DFT results

Crystal & Symmetry & Case & Theory & Remark & Result \\
\hline
monoclinic Sc2S3 & No. 12 & Mn substituting for Sc (Mn_Sc), under growth conditions most conducive to the defect, on the 2a site at (0, 0, 0) & r²SCAN with HSE06 band edges & - & energy of formation for net charge +1 with the electron chemical potential at the VBM 0.00 eV; energy of formation for net charge 0 with the electron chemical potential at the VBM 0.27 eV \\
foordite (SnNb2O6) & - & Ti substituting for Nb (Ti_Nb), in the growth limit that most favours this defect & r²SCAN with HSE06 band edges & further charges may be stable & energy of formation for net charge -1 with the electron chemical potential at the VBM 1.80 eV \\
cubic ordered In0.25Al0.75P & No. 215 & Ni substituting for In (Ni_In), in the growth limit that most favours this defect & r²SCAN with HSE06 band edges & - & energy of formation for net charge 0 with the electron chemical potential at the VBM 1.96 eV; energy of formation for net charge -1 with the electron chemical potential at the VBM 3.06 eV; energy of formation for net charge -2 with the electron chemical potential at the VBM 5.13 eV; energy of formation for net charge -3 with the electron chemical potential at the VBM 8.17 eV \\
tetragonal Rb5LiO2Te & No. 123 & antisite O on the Te sublattice (O_Te), in the growth limit that most favours this defect & r²SCAN+rVV10 with HSE06 band edges & - & energy of formation for net charge +1 with the electron chemical potential at the VBM 0.43 eV; energy of formation for net charge 0 with the electron chemical potential at the VBM 1.04 eV \\
tetragonal SrTiN2 & No. 129 & Ti self-interstitial (Ti_i), in the growth limit that most favours this defect & r²SCAN with HSE06 band edges & further charges may be stable & energy of formation for net charge +4 with the electron chemical potential at the VBM -3.38 eV; energy of formation for net charge +3 with the electron chemical potential at the VBM -1.54 eV; energy of formation for net charge +2 with the electron chemical potential at the VBM 0.35 eV \\
Bi3Ga5O12 & Ia-3d & Pb on Bi's site, in the growth that favours it most & r²SCAN with HSE06 band edges & - & energy of formation for net charge +1 with the electron chemical potential at the VBM -0.38 eV; energy of formation for net charge 0 with the electron chemical potential at the VBM 0.80 eV \\
monoclinic K6Si2O7 & No. 14 & Cl substituting for O (Cl_O), 4e site at (0.43, 0.66, 0.63), most favorable growth conditions for the defect & r²SCAN with HSE06 band edges & - & energy of formation for net charge +1 with the electron chemical potential at the VBM -1.36 eV \\
orthorhombic Au2(SeO3)2(SeO4) & No. 36 & Cu interstitial (Cu_i), μi fixed by the host's decomposition phases & r²SCAN+rVV10 with HSE06 band edges & further charges may be stable & energy of formation for net charge +1 with the electron chemical potential at the VBM -0.14 eV \\
cubic Sc3Ga5O12 & No. 230 & Mn substituting for Sc (Mn_Sc), in the growth limit that most favours this defect & r²SCAN with HSE06 band edges & further charges may be stable & energy of formation for net charge +4 with the electron chemical potential at the VBM -0.13 eV; energy of formation for net charge +2 with the electron chemical potential at the VBM -0.63 eV; energy of formation for net charge 0 with the electron chemical potential at the VBM 1.32 eV \\
monoclinic Pb2NbO2(SeO3)2Cl & No. 4 & antisite Cl on the O sublattice (Cl_O), under growth conditions most conducive to the defect, on the 2a site at (0.33, 0.51, 0.76) & r²SCAN with HSE06 band edges & - & energy of formation for net charge +1 with the electron chemical potential at the VBM -0.98 eV \\
wurtzite ZnO & - & Mn substituting for Zn (Mn_Zn), in the growth limit that most favours this defect & r²SCAN with HSE06 band edges & - & energy of formation for net charge +1 with the electron chemical potential at the VBM -1.30 eV; energy of formation for net charge 0 with the electron chemical potential at the VBM 0.17 eV \\
AgTaO3 & R-3c & V on Ta's site, in equilibrium with the phases into which the crystal would decompose & r²SCAN with HSE06 band edges & further charges may be stable & energy of formation for net charge +1 with the electron chemical potential at the VBM 0.43 eV; energy of formation for net charge 0 with the electron chemical potential at the VBM 1.41 eV \\
trigonal ordered Ge0.25Si0.75O2 & No. 154 & H interstitial (H_i), in the growth limit that most favours this defect & r²SCAN with HSE06 band edges & - & energy of formation for net charge +1 with the electron chemical potential at the VBM -2.27 eV; energy of formation for net charge 0 with the electron chemical potential at the VBM 1.74 eV \\
tetragonal perovskite BaTiO3 & - & Ti self-interstitial (Ti_i), in the growth limit that most favours this defect & r²SCAN with HSE06 band edges & further charges may be stable; By its imaginary polar vibration the perfect crystal would distort at 0 K, and these numbers are for the undistorted form & energy of formation for net charge +4 with the electron chemical potential at the VBM -8.40 eV; energy of formation for net charge +3 with the electron chemical potential at the VBM -5.92 eV \\
monoclinic Ba6Sc2Al4O15 & No. 13 & antisite Al on the Sc sublattice (Al_Sc), in the growth limit that most favours this defect & r²SCAN with HSE06 band edges & - & energy of formation for net charge +1 with the electron chemical potential at the VBM -0.17 eV; energy of formation for net charge 0 with the electron chemical potential at the VBM 0.95 eV \\
tetragonal BaCu2O2 & No. 141 & Mg substituting for Cu (Mg_Cu), in the growth limit that most favours this defect & r²SCAN with HSE06 band edges & further charges may be stable & energy of formation for net charge +1 with the electron chemical potential at the VBM 0.92 eV \\